r²SCAN+SOC predicts that URe₂ (#194) has a density of states N(E) averaged over approximately EF ± 0.4 eV of 1.678 states/eV per atom.